Relaxed structures from a DFT study of these cases:
- a 2-atom Re cluster on β-Si3N4(10-10) with 4.5 NH2 and 4.5 NH per nm²
- a single Re adatom on β-Si3N4(10-10) with 4.5 NH2 and 4.5 NH per nm²
- a 3-atom Re cluster on β-Si3N4(10-10) with 4.5 NH2 and 4.5 NH per nm²
- a 4-atom Re cluster on β-Si3N4(10-10) with 4.5 NH2 and 4.5 NH per nm²
- a 5-atom Re cluster on β-Si3N4(10-10) with 4.5 NH2 and 4.5 NH per nm²
- a 6-atom Re cluster on β-Si3N4(10-10) with 4.5 NH2 and 4.5 NH per nm²

They can include metastable forms and reference structures, such as a clean host or a free molecule. Learned potentials proposed many of the starting structures, and made any amorphous part.

A slab (H30N54Re4Si36, net moment 2 μB), relaxed in rev-vdW-DF2 with the first 48 atoms held:
124
Lattice="11.5584 0 0 -1.5723 11.451 0 0 0 27.6" pbc="T T F"
H 10.956 0.417 2
H 8.768 2.326 2
H 6.58 4.234 2
H 4.391 6.142 2
H 2.203 8.051 2
H 0.014 9.96 2
H 4.838 0.961 3.159
H 2.649 2.87 3.159
H 0.461 4.778 3.159
H 9.831 6.686 3.159
H 7.642 8.595 3.159
H 5.454 10.504 3.159
Si 10.872 0.317 3.477
Si 8.683 2.225 3.477
Si 6.495 4.134 3.477
Si 4.306 6.042 3.477
Si 2.118 7.951 3.477
Si -0.071 9.859 3.477
N 5.232 0.477 3.956
N 9.247 0.663 3.975
N 3.044 2.386 3.956
N 7.058 2.571 3.975
N 0.855 4.294 3.956
N 4.87 4.48 3.975
N 10.225 6.203 3.956
N 2.681 6.388 3.975
N 8.037 8.111 3.956
N 0.493 8.297 3.975
N 5.848 10.02 3.956
N 9.863 10.205 3.975
N 0.355 1.511 4.179
N 9.725 3.42 4.179
N 7.536 5.328 4.179
N 5.348 7.237 4.179
N 3.159 9.145 4.179
N 0.971 11.054 4.179
Si 1.998 1.186 4.629
Si -0.19 3.095 4.629
Si 9.18 5.004 4.629
Si 6.991 6.912 4.629
Si 4.803 8.82 4.629
Si 2.614 10.729 4.629
Si 6.138 1.516 4.997
Si 3.95 3.425 4.997
Si 1.761 5.333 4.997
Si -0.427 7.242 4.997
Si 8.943 9.15 4.997
Si 6.754 11.059 4.997
N 7.256 0.596 5.957
N 5.07 2.508 5.955
N 2.88 4.419 5.955
N 0.689 6.325 5.957
N 10.061 8.239 5.963
N 7.878 10.143 5.962
N 2.093 1.266 6.362
N -0.087 3.185 6.364
N 9.298 5.101 6.37
N 7.107 7.014 6.37
N 4.915 8.927 6.369
N 2.718 10.817 6.363
Si 3.252 0.386 7.321
Si 1.062 2.296 7.321
Si 10.434 4.2 7.335
Si 8.248 6.112 7.33
Si 6.056 8.026 7.33
Si 3.864 9.932 7.334
Si 7.39 0.753 7.689
Si 5.202 2.653 7.689
Si 3.017 4.56 7.689
Si 0.835 6.468 7.689
Si 10.209 8.391 7.696
Si 8.02 10.303 7.695
N 9.038 0.437 8.155
N 6.851 2.341 8.165
N 4.674 4.252 8.151
N 2.483 6.15 8.167
N 0.297 8.056 8.159
N 9.671 9.983 8.196
N 4.161 1.45 8.294
N 1.977 3.356 8.296
N -0.208 5.265 8.328
N 9.167 7.18 8.312
N 6.98 9.09 8.306
N 4.779 10.997 8.322
N 0.163 1.289 8.431
N 7.358 5.09 8.438
N 5.158 7.01 8.437
N 0.795 10.816 8.431
N 9.547 3.192 8.456
N 2.978 8.922 8.454
Si 10.083 1.6 8.894
Si 7.903 3.501 8.902
Si 5.715 5.429 8.851
Si 3.508 7.337 8.901
Si 1.326 9.237 8.894
Si -0.828 11.182 8.874
H 0.038 4.894 9.249
H 3.983 1.435 9.315
H 2.02 3.151 9.311
H 9.273 6.911 9.288
H 6.845 9.026 9.313
H 4.432 11.131 9.274
N 9.99 1.275 10.606
N 7.732 3.331 10.614
N 3.379 7.138 10.616
N 1.028 9.092 10.608
N 5.599 5.293 10.663
N -0.865 11.127 10.67
H 9.042 1.209 10.976
H 6.991 2.755 11.021
H 6.546 5.091 11.022
H 5.231 6.194 11.012
H 2.883 6.338 11.018
H 1.081 8.142 10.973
H -0.528 10.185 10.958
H 9.717 11.324 10.968
H 10.542 1.901 11.204
H 1.583 9.715 11.206
H 8.505 3.489 11.255
H 3.424 7.93 11.252
Re 1.99 1.135 11.705
Re 4.323 3.799 11.692
Re 4.23 1.528 11.879
Re 2.087 3.408 11.888

A slab (H30N54Re4Si36, net moment 2 μB), relaxed in PBEsol with the first 48 atoms held:
124
Lattice="11.5584 0 0 -1.5723 11.451 0 0 0 27.6" pbc="T T F"
H 10.956 0.417 2
H 8.768 2.326 2
H 6.58 4.234 2
H 4.391 6.142 2
H 2.203 8.051 2
H 0.014 9.96 2
H 4.838 0.961 3.159
H 2.649 2.87 3.159
H 0.461 4.778 3.159
H 9.831 6.686 3.159
H 7.642 8.595 3.159
H 5.454 10.504 3.159
Si 10.872 0.317 3.477
Si 8.683 2.225 3.477
Si 6.495 4.134 3.477
Si 4.306 6.042 3.477
Si 2.118 7.951 3.477
Si -0.071 9.859 3.477
N 5.232 0.477 3.956
N 9.247 0.663 3.975
N 3.044 2.386 3.956
N 7.058 2.571 3.975
N 0.855 4.294 3.956
N 4.87 4.48 3.975
N 10.225 6.203 3.956
N 2.681 6.388 3.975
N 8.037 8.111 3.956
N 0.493 8.297 3.975
N 5.848 10.02 3.956
N 9.863 10.205 3.975
N 0.355 1.511 4.179
N 9.725 3.42 4.179
N 7.536 5.328 4.179
N 5.348 7.237 4.179
N 3.159 9.145 4.179
N 0.971 11.054 4.179
Si 1.998 1.186 4.629
Si -0.19 3.095 4.629
Si 9.18 5.004 4.629
Si 6.991 6.912 4.629
Si 4.803 8.82 4.629
Si 2.614 10.729 4.629
Si 6.138 1.516 4.997
Si 3.95 3.425 4.997
Si 1.761 5.333 4.997
Si -0.427 7.242 4.997
Si 8.943 9.15 4.997
Si 6.754 11.059 4.997
N 7.255 0.602 5.955
N 5.072 2.521 5.964
N 2.886 4.421 5.964
N 0.689 6.319 5.955
N 10.066 8.247 5.958
N 7.887 10.152 5.958
N 2.118 1.282 6.365
N -0.07 3.198 6.364
N 9.288 5.079 6.351
N 7.091 6.992 6.35
N 4.902 8.913 6.353
N 2.733 10.824 6.364
Si 3.253 0.378 7.322
Si 1.061 2.291 7.319
Si 10.428 4.195 7.326
Si 8.237 6.089 7.296
Si 6.041 8.008 7.296
Si 3.862 9.918 7.327
Si 7.383 0.729 7.689
Si 5.202 2.649 7.702
Si 3.016 4.566 7.7
Si 0.817 6.46 7.687
Si 10.181 8.335 7.694
Si 7.972 10.265 7.694
N 9.029 0.406 8.158
N 6.844 2.309 8.177
N 4.66 4.235 8.218
N 2.461 6.147 8.169
N 0.272 8.045 8.15
N 4.164 1.433 8.324
N 1.986 3.342 8.3
N -0.217 5.252 8.313
N 9.158 7.121 8.278
N 6.913 9.081 8.283
N 9.606 9.906 8.278
N 4.763 10.982 8.335
N 0.148 1.254 8.397
N 9.531 3.172 8.423
N 7.341 5.059 8.374
N 5.137 6.987 8.374
N 2.963 8.9 8.422
N 0.773 10.788 8.401
Si 5.73 5.444 8.843
Si -0.848 11.147 8.844
Si 10.059 1.592 8.882
Si 7.886 3.499 8.88
Si 3.514 7.319 8.882
Si 1.323 9.201 8.884
H 4.476 1.009 9.198
H 5.108 10.541 9.194
H 1.991 3.155 9.301
H -0.539 5.368 9.277
H 9.016 7.083 9.317
H 7.022 8.829 9.299
N 9.918 1.383 10.587
N 7.627 3.443 10.599
N 5.818 5.548 10.632
N 3.509 7.058 10.601
N 1.149 8.966 10.576
N -1.052 10.934 10.606
Re 9.077 9.269 10.811
H 0.059 0.312 11.022
H 9.456 0.55 10.985
H 7.727 2.514 11.011
H 6.189 4.64 10.989
H 4.867 5.797 10.984
H 2.57 7.114 11.005
H 0.31 8.512 10.974
H 8.198 4.12 11.128
Re 7.225 7.153 11.098
H 4.126 7.712 11.108
H -0.178 10.674 11.08
H 10.023 2.151 11.245
H 1.806 9.313 11.271
Re 9.303 7.348 11.997
Re 7.189 9.211 12.066

A slab (H30N54Re4Si36, net moment 2 μB), relaxed in rev-vdW-DF2 with the first 48 atoms held:
124
Lattice="11.5584 0 0 -1.5723 11.451 0 0 0 27.6" pbc="T T F"
H 10.956 0.417 2
H 8.768 2.326 2
H 6.58 4.234 2
H 4.391 6.142 2
H 2.203 8.051 2
H 0.014 9.96 2
H 4.838 0.961 3.159
H 2.649 2.87 3.159
H 0.461 4.778 3.159
H 9.831 6.686 3.159
H 7.642 8.595 3.159
H 5.454 10.504 3.159
Si 10.872 0.317 3.477
Si 8.683 2.225 3.477
Si 6.495 4.134 3.477
Si 4.306 6.042 3.477
Si 2.118 7.951 3.477
Si -0.071 9.859 3.477
N 5.232 0.477 3.956
N 9.247 0.663 3.975
N 3.044 2.386 3.956
N 7.058 2.571 3.975
N 0.855 4.294 3.956
N 4.87 4.48 3.975
N 10.225 6.203 3.956
N 2.681 6.388 3.975
N 8.037 8.111 3.956
N 0.493 8.297 3.975
N 5.848 10.02 3.956
N 9.863 10.205 3.975
N 0.355 1.511 4.179
N 9.725 3.42 4.179
N 7.536 5.328 4.179
N 5.348 7.237 4.179
N 3.159 9.145 4.179
N 0.971 11.054 4.179
Si 1.998 1.186 4.629
Si -0.19 3.095 4.629
Si 9.18 5.004 4.629
Si 6.991 6.912 4.629
Si 4.803 8.82 4.629
Si 2.614 10.729 4.629
Si 6.138 1.516 4.997
Si 3.95 3.425 4.997
Si 1.761 5.333 4.997
Si -0.427 7.242 4.997
Si 8.943 9.15 4.997
Si 6.754 11.059 4.997
N 7.253 0.598 5.959
N 5.068 2.516 5.967
N 2.885 4.418 5.967
N 0.689 6.319 5.958
N 10.066 8.244 5.96
N 7.884 10.149 5.96
N 2.113 1.283 6.369
N -0.077 3.198 6.368
N 9.283 5.082 6.357
N 7.085 6.989 6.357
N 4.898 8.909 6.358
N 2.728 10.824 6.368
Si 3.249 0.379 7.33
Si 1.058 2.293 7.328
Si 10.425 4.198 7.334
Si 8.235 6.093 7.308
Si 6.039 8.01 7.309
Si 3.86 9.919 7.335
Si 7.39 0.735 7.694
Si 5.209 2.655 7.706
Si 3.019 4.57 7.705
Si 0.819 6.467 7.693
Si 10.187 8.349 7.697
Si 7.983 10.273 7.697
N 9.037 0.414 8.168
N 6.853 2.319 8.175
N 4.665 4.243 8.222
N 2.465 6.153 8.17
N 0.277 8.054 8.161
N 4.164 1.442 8.319
N 1.98 3.352 8.308
N -0.218 5.259 8.324
N 9.159 7.135 8.285
N 6.93 9.081 8.287
N 9.623 9.926 8.26
N 4.771 10.984 8.332
N 0.153 1.267 8.425
N 9.535 3.183 8.443
N 7.349 5.073 8.409
N 5.143 6.999 8.409
N 2.969 8.909 8.445
N 0.779 10.8 8.429
Si 10.062 1.601 8.902
Si 7.888 3.503 8.899
Si 5.73 5.448 8.87
Si 3.512 7.322 8.9
Si 1.328 9.21 8.904
Si -0.848 11.155 8.868
H 5.027 10.607 9.248
H 4.324 1.133 9.276
H 1.88 3.257 9.317
H -0.557 5.389 9.279
H 8.997 7.109 9.312
H 6.979 8.875 9.306
N 9.91 1.397 10.607
N 7.612 3.402 10.614
N 3.461 7.032 10.617
N 1.153 8.988 10.6
N -1.045 10.939 10.64
N 5.799 5.525 10.665
Re 9.067 9.264 10.943
H 9.434 0.582 11.015
H 7.677 2.461 11.002
H 6.154 4.621 11.025
H 4.853 5.753 11.021
H 2.515 7.017 11.001
H 0.357 8.483 11.011
H 0.097 0.32 11.068
H -0.166 10.684 11.103
H 8.184 4.04 11.182
Re 7.213 7.141 11.197
H 4.032 7.686 11.17
H 10.035 2.161 11.265
H 1.843 9.288 11.283
Re 9.288 7.335 12.134
Re 7.137 9.216 12.153

A slab (H30N54Re5Si36, net moment 1 μB), relaxed in r2SCAN+rVV10 with the first 48 atoms held:
125
Lattice="11.5584 0 0 -1.5723 11.451 0 0 0 27.6" pbc="T T F"
H 10.956 0.417 2
H 8.768 2.326 2
H 6.58 4.234 2
H 4.391 6.142 2
H 2.203 8.051 2
H 0.014 9.96 2
H 4.838 0.961 3.159
H 2.649 2.87 3.159
H 0.461 4.778 3.159
H 9.831 6.686 3.159
H 7.642 8.595 3.159
H 5.454 10.504 3.159
Si 10.872 0.317 3.477
Si 8.683 2.225 3.477
Si 6.495 4.134 3.477
Si 4.306 6.042 3.477
Si 2.118 7.951 3.477
Si -0.071 9.859 3.477
N 5.232 0.477 3.956
N 9.247 0.663 3.975
N 3.044 2.386 3.956
N 7.058 2.571 3.975
N 0.855 4.294 3.956
N 4.87 4.48 3.975
N 10.225 6.203 3.956
N 2.681 6.388 3.975
N 8.037 8.111 3.956
N 0.493 8.297 3.975
N 5.848 10.02 3.956
N 9.863 10.205 3.975
N 0.355 1.511 4.179
N 9.725 3.42 4.179
N 7.536 5.328 4.179
N 5.348 7.237 4.179
N 3.159 9.145 4.179
N 0.971 11.054 4.179
Si 1.998 1.186 4.629
Si -0.19 3.095 4.629
Si 9.18 5.004 4.629
Si 6.991 6.912 4.629
Si 4.803 8.82 4.629
Si 2.614 10.729 4.629
Si 6.138 1.516 4.997
Si 3.95 3.425 4.997
Si 1.761 5.333 4.997
Si -0.427 7.242 4.997
Si 8.943 9.15 4.997
Si 6.754 11.059 4.997
N 7.245 0.591 5.942
N 5.065 2.507 5.931
N 2.881 4.412 5.933
N 0.683 6.314 5.948
N 10.062 8.236 5.957
N 7.874 10.143 5.953
N 2.126 1.302 6.365
N -0.088 3.189 6.358
N 9.281 5.087 6.357
N 7.095 6.994 6.36
N 4.915 8.91 6.358
N 2.734 10.829 6.361
Si 3.22 0.348 7.301
Si 1.019 2.252 7.297
Si 10.398 4.171 7.32
Si 8.223 6.08 7.314
Si 6.037 7.995 7.315
Si 3.848 9.894 7.314
Si 5.223 2.67 7.638
Si 3.027 4.579 7.642
Si 7.379 0.731 7.664
Si 0.811 6.449 7.675
Si 10.189 8.371 7.693
Si 8.003 10.281 7.686
N 9.002 0.406 8.138
N 6.83 2.315 8.11
N 4.673 4.25 8.069
N 2.461 6.124 8.114
N 0.27 8.017 8.166
N 9.64 9.949 8.195
N 0.115 1.235 8.349
N 4.139 1.458 8.317
N 1.988 3.32 8.308
N -0.196 5.207 8.29
N 9.144 7.15 8.286
N 6.939 9.078 8.289
N 0.754 10.764 8.346
N 4.718 11.008 8.296
N 9.506 3.153 8.397
N 7.332 5.051 8.394
N 5.135 6.977 8.402
N 2.954 8.872 8.382
Si 5.705 5.411 8.844
H 4.71 0.879 8.939
Si 10.054 1.571 8.882
Si 7.878 3.466 8.877
Si 3.483 7.301 8.872
Si 1.315 9.21 8.868
Si -0.85 11.157 8.882
H 1.355 3.778 8.976
H 4.911 10.693 9.238
H -0.321 5.149 9.298
H 9.184 6.942 9.275
H 7.057 8.812 9.256
Re 3.059 2.427 10.044
N 3.245 7.1 10.541
N 10.007 1.262 10.558
N 7.713 3.219 10.551
N 5.635 5.288 10.626
N 1.086 9.156 10.569
N -0.899 11.074 10.649
H 2.949 6.199 10.938
H -0.538 10.156 10.932
H 9.096 1.304 10.992
H 6.875 2.827 10.979
H 6.548 5.002 10.98
H 5.372 6.189 11.02
H 1.291 8.261 10.995
H 9.695 11.22 10.957
H 10.697 1.79 11.112
H 1.569 9.892 11.085
H 8.43 3.462 11.219
H 3.531 7.764 11.242
Re 4.116 3.852 11.515
Re 1.928 1.205 11.587
Re 1.576 3.444 12.011
Re 3.357 2.591 13.265

A slab (H30N54Re5Si36, net moment 3 μB), relaxed in r2SCAN+rVV10 with the first 48 atoms held:
125
Lattice="11.5584 0 0 -1.5723 11.451 0 0 0 27.6" pbc="T T F"
H 10.956 0.417 2
H 8.768 2.326 2
H 6.58 4.234 2
H 4.391 6.142 2
H 2.203 8.051 2
H 0.014 9.96 2
H 4.838 0.961 3.159
H 2.649 2.87 3.159
H 0.461 4.778 3.159
H 9.831 6.686 3.159
H 7.642 8.595 3.159
H 5.454 10.504 3.159
Si 10.872 0.317 3.477
Si 8.683 2.225 3.477
Si 6.495 4.134 3.477
Si 4.306 6.042 3.477
Si 2.118 7.951 3.477
Si -0.071 9.859 3.477
N 5.232 0.477 3.956
N 9.247 0.663 3.975
N 3.044 2.386 3.956
N 7.058 2.571 3.975
N 0.855 4.294 3.956
N 4.87 4.48 3.975
N 10.225 6.203 3.956
N 2.681 6.388 3.975
N 8.037 8.111 3.956
N 0.493 8.297 3.975
N 5.848 10.02 3.956
N 9.863 10.205 3.975
N 0.355 1.511 4.179
N 9.725 3.42 4.179
N 7.536 5.328 4.179
N 5.348 7.237 4.179
N 3.159 9.145 4.179
N 0.971 11.054 4.179
Si 1.998 1.186 4.629
Si -0.19 3.095 4.629
Si 9.18 5.004 4.629
Si 6.991 6.912 4.629
Si 4.803 8.82 4.629
Si 2.614 10.729 4.629
Si 6.138 1.516 4.997
Si 3.95 3.425 4.997
Si 1.761 5.333 4.997
Si -0.427 7.242 4.997
Si 8.943 9.15 4.997
Si 6.754 11.059 4.997
N 7.251 0.596 5.939
N 5.065 2.506 5.934
N 2.872 4.408 5.935
N 0.684 6.321 5.946
N 10.061 8.24 5.953
N 7.872 10.145 5.951
N 2.116 1.283 6.361
N -0.088 3.178 6.355
N 9.294 5.093 6.36
N 7.105 7 6.363
N 4.924 8.908 6.358
N 2.735 10.822 6.364
Si 3.215 0.352 7.3
Si 1.044 2.28 7.313
Si 10.418 4.178 7.316
Si 8.236 6.088 7.315
Si 6.045 7.997 7.317
Si 3.85 9.881 7.304
Si 5.212 2.672 7.646
Si 7.405 0.745 7.651
Si 3.003 4.544 7.66
Si 0.818 6.444 7.675
Si 10.195 8.37 7.685
Si 8.006 10.28 7.68
N 9.018 0.409 8.144
N 6.84 2.32 8.101
N 4.669 4.25 8.069
N 2.464 6.12 8.119
N 0.275 8.021 8.157
N 9.641 9.95 8.179
N 4.268 1.344 8.327
N 2.013 3.304 8.266
N -0.217 5.234 8.3
N 9.14 7.164 8.299
N 6.941 9.084 8.297
N 4.749 10.998 8.285
N 0.13 1.251 8.365
N 9.515 3.163 8.397
N 7.337 5.062 8.4
N 5.136 6.984 8.4
N 2.957 8.88 8.392
N 0.751 10.77 8.354
H 5.037 0.641 8.515
Si 5.697 5.41 8.817
Si 10.068 1.588 8.867
Si 7.881 3.475 8.863
Si 3.479 7.299 8.863
Si 1.309 9.213 8.871
Si -0.859 11.159 8.856
H -0.004 4.898 9.234
H 9.388 6.796 9.208
H 7.172 8.729 9.215
H 4.993 10.645 9.202
H 1.994 3.16 9.284
Re 3.88 1.642 10.462
N 7.689 3.23 10.539
N 3.241 7.106 10.538
N 9.998 1.315 10.563
N 5.558 5.277 10.599
N 1.058 9.171 10.569
N -0.95 11.101 10.626
H 6.867 2.775 10.938
H 2.917 6.221 10.935
H -0.58 10.198 10.946
H 9.637 11.259 10.913
H 9.069 1.373 10.96
H 6.461 4.995 10.983
H 5.272 6.171 10.993
H 1.259 8.283 11.009
H 10.636 1.896 11.11
H 1.516 9.922 11.09
H 8.355 3.529 11.234
H 3.504 7.784 11.236
Re 4.178 3.719 11.439
Re 1.903 1.212 11.533
Re 2.043 3.407 12.347
Re 3.823 1.839 13.026

A slab (H30N54Re5Si36, net moment 3 μB), relaxed in r2SCAN+rVV10 with the first 48 atoms held:
125
Lattice="11.5584 0 0 -1.5723 11.451 0 0 0 27.6" pbc="T T F"
H 10.956 0.417 2
H 8.768 2.326 2
H 6.58 4.234 2
H 4.391 6.142 2
H 2.203 8.051 2
H 0.014 9.96 2
H 4.838 0.961 3.159
H 2.649 2.87 3.159
H 0.461 4.778 3.159
H 9.831 6.686 3.159
H 7.642 8.595 3.159
H 5.454 10.504 3.159
Si 10.872 0.317 3.477
Si 8.683 2.225 3.477
Si 6.495 4.134 3.477
Si 4.306 6.042 3.477
Si 2.118 7.951 3.477
Si -0.071 9.859 3.477
N 5.232 0.477 3.956
N 9.247 0.663 3.975
N 3.044 2.386 3.956
N 7.058 2.571 3.975
N 0.855 4.294 3.956
N 4.87 4.48 3.975
N 10.225 6.203 3.956
N 2.681 6.388 3.975
N 8.037 8.111 3.956
N 0.493 8.297 3.975
N 5.848 10.02 3.956
N 9.863 10.205 3.975
N 0.355 1.511 4.179
N 9.725 3.42 4.179
N 7.536 5.328 4.179
N 5.348 7.237 4.179
N 3.159 9.145 4.179
N 0.971 11.054 4.179
Si 1.998 1.186 4.629
Si -0.19 3.095 4.629
Si 9.18 5.004 4.629
Si 6.991 6.912 4.629
Si 4.803 8.82 4.629
Si 2.614 10.729 4.629
Si 6.138 1.516 4.997
Si 3.95 3.425 4.997
Si 1.761 5.333 4.997
Si -0.427 7.242 4.997
Si 8.943 9.15 4.997
Si 6.754 11.059 4.997
N 7.25 0.594 5.949
N 5.082 2.514 5.934
N 2.866 4.404 5.936
N 0.685 6.32 5.944
N 10.057 8.235 5.95
N 7.871 10.143 5.952
N 2.107 1.277 6.358
N -0.088 3.18 6.351
N 9.295 5.095 6.356
N 7.104 7.003 6.36
N 4.917 8.92 6.362
N 2.749 10.835 6.363
Si 3.23 0.343 7.29
Si 1.037 2.278 7.303
Si 10.416 4.176 7.309
Si 8.23 6.085 7.31
Si 6.037 7.997 7.312
Si 3.853 9.904 7.327
Si 7.385 0.734 7.671
Si 5.217 2.685 7.654
Si 2.997 4.558 7.656
Si 0.813 6.446 7.67
Si 10.187 8.359 7.679
Si 7.992 10.274 7.681
N 4.659 4.27 8.045
N 6.838 2.31 8.14
N 2.457 6.126 8.128
N 0.267 8.02 8.142
N 9.009 0.4 8.157
N 9.629 9.938 8.175
N 4.097 1.492 8.296
N 1.989 3.318 8.283
N -0.22 5.234 8.293
N 9.134 7.159 8.293
N 6.929 9.083 8.292
N 0.754 10.761 8.341
N 4.708 11.029 8.321
N 0.134 1.241 8.358
N 9.522 3.149 8.378
N 7.338 5.054 8.388
N 5.138 6.978 8.389
N 2.957 8.875 8.392
H 3.322 2.088 8.651
Si 5.702 5.402 8.809
Si -0.866 11.135 8.819
Si 10.068 1.576 8.861
Si 7.898 3.482 8.878
Si 3.492 7.3 8.865
Si 1.312 9.199 8.862
H -0.038 4.919 9.239
H 9.333 6.826 9.226
H 7.072 8.794 9.25
H 4.949 10.681 9.246
H 1.865 3.282 9.311
Re 4.898 1.276 10.341
N 10.037 1.298 10.558
N 7.8 3.341 10.578
N 5.589 5.232 10.581
N 3.358 7.074 10.557
N 1.038 9.054 10.55
N -0.831 11.103 10.59
H 4.998 5.99 10.943
H 2.839 6.284 10.933
H 1.042 8.112 10.917
H -0.589 10.165 10.921
H 9.132 1.189 10.995
H 7.182 2.632 10.993
H 6.522 5.263 10.993
H 9.83 11.438 10.955
H 10.633 1.904 11.118
H 8.627 3.491 11.136
Re 2.477 0.881 11.158
H 3.431 7.84 11.208
H 1.598 9.666 11.151
Re 4.746 3.333 11.322
Re 2.561 3.018 11.981
Re 4.273 1.076 12.606

A slab (H30N54Re5Si36, net moment 3 μB), relaxed in r2SCAN+rVV10 with the first 48 atoms held:
125
Lattice="11.5584 0 0 -1.5723 11.451 0 0 0 27.6" pbc="T T F"
H 10.956 0.417 2
H 8.768 2.326 2
H 6.58 4.234 2
H 4.391 6.142 2
H 2.203 8.051 2
H 0.014 9.96 2
H 4.838 0.961 3.159
H 2.649 2.87 3.159
H 0.461 4.778 3.159
H 9.831 6.686 3.159
H 7.642 8.595 3.159
H 5.454 10.504 3.159
Si 10.872 0.317 3.477
Si 8.683 2.225 3.477
Si 6.495 4.134 3.477
Si 4.306 6.042 3.477
Si 2.118 7.951 3.477
Si -0.071 9.859 3.477
N 5.232 0.477 3.956
N 9.247 0.663 3.975
N 3.044 2.386 3.956
N 7.058 2.571 3.975
N 0.855 4.294 3.956
N 4.87 4.48 3.975
N 10.225 6.203 3.956
N 2.681 6.388 3.975
N 8.037 8.111 3.956
N 0.493 8.297 3.975
N 5.848 10.02 3.956
N 9.863 10.205 3.975
N 0.355 1.511 4.179
N 9.725 3.42 4.179
N 7.536 5.328 4.179
N 5.348 7.237 4.179
N 3.159 9.145 4.179
N 0.971 11.054 4.179
Si 1.998 1.186 4.629
Si -0.19 3.095 4.629
Si 9.18 5.004 4.629
Si 6.991 6.912 4.629
Si 4.803 8.82 4.629
Si 2.614 10.729 4.629
Si 6.138 1.516 4.997
Si 3.95 3.425 4.997
Si 1.761 5.333 4.997
Si -0.427 7.242 4.997
Si 8.943 9.15 4.997
Si 6.754 11.059 4.997
N 7.254 0.593 5.944
N 5.071 2.503 5.942
N 2.882 4.419 5.946
N 0.684 6.324 5.947
N 7.875 10.139 5.948
N 10.06 8.242 5.952
N 2.091 1.267 6.354
N -0.093 3.181 6.351
N 9.299 5.099 6.36
N 7.111 7.016 6.362
N 4.913 8.924 6.361
N 2.717 10.821 6.356
Si 3.244 0.382 7.307
Si 1.056 2.295 7.301
Si 10.43 4.189 7.316
Si 8.248 6.108 7.309
Si 6.055 8.025 7.309
Si 3.853 9.925 7.316
Si 7.38 0.729 7.665
Si 5.189 2.646 7.667
Si 3.013 4.551 7.681
Si 0.815 6.45 7.672
Si 10.192 8.38 7.678
Si 8.014 10.291 7.669
N 9.026 0.414 8.121
N 6.844 2.317 8.141
N 4.681 4.248 8.103
N 2.467 6.153 8.124
N 0.268 8.035 8.15
N 9.656 9.97 8.174
N 4.152 1.446 8.274
N 1.967 3.355 8.26
N -0.222 5.249 8.309
N 9.157 7.169 8.301
N 6.983 9.08 8.275
N 4.772 10.982 8.29
N 0.145 1.275 8.386
N 9.524 3.159 8.393
N 7.347 5.077 8.386
N 5.159 7.008 8.406
N 2.953 8.899 8.405
N 0.778 10.795 8.387
Si 10.065 1.579 8.842
Si 7.892 3.507 8.82
Si 5.705 5.422 8.824
Si 3.514 7.32 8.824
Si 1.31 9.217 8.842
Si -0.843 11.17 8.834
H 0.029 4.89 9.234
H 9.446 6.763 9.18
H 3.87 1.537 9.258
H 1.858 3.313 9.283
H 6.925 8.953 9.274
H 4.475 11.101 9.255
N 9.87 1.304 10.531
N 7.713 3.33 10.589
N 5.531 5.336 10.55
N 3.393 7.091 10.587
N 1.099 9.018 10.55
N -0.824 11.178 10.612
H 9.131 0.724 10.901
H 8.526 2.815 10.933
H 2.555 7.561 10.922
H 0.605 8.23 10.942
H -0.292 10.367 10.938
H 5.624 4.4 10.983
H 9.797 11.164 11.006
Re 5.902 1.911 11.125
H 7.693 4.222 11.071
H 6.022 6.031 11.102
H 4.175 7.519 11.077
H 10.442 1.76 11.236
H 1.643 9.53 11.232
Re 1.69 1.673 11.3
Re 3.223 4.894 11.295
Re 3.808 2.611 11.762
Re 1.28 3.887 11.823
